DFT results

tetragonal PrFeCo3Si4 in I4/mmm, no. 139 by DFT (r2SCAN) → bulk modulus 168 GPa